HSE06 without spin-orbit coupling, at 300 K run on BiAl(BO3)2 [R-3], carriers: electrons finished: HSE06 electron DOS effective mass without SOC = 7.29 mₑ
HSE06 without spin-orbit coupling, at 300 K run on SrMg2N2 [P-3m1], carriers: electrons finished: HSE06 electron DOS effective mass without SOC = 0.24 mₑ